First-principles data

With r²SCAN, we obtain for Ni10MoB3 (space group Fm-3m) a bulk modulus of 253 GPa.
With r²SCAN, we obtain for Sn4NiTe2 (space group P-3m1) a volume of 27 Å³/atom.